Calculated properties

Q: What does r2SCAN meta-GGA give for YNb$_{4}$N$_{6}$ (Cmcm, orthorhombic)?
A: The reflectivity (450 nm) is 32 %, the reflectivity (550 nm) is 51 %, the reflectivity (633 nm) is 62 % and the reflectivity (650 nm) is 62 %.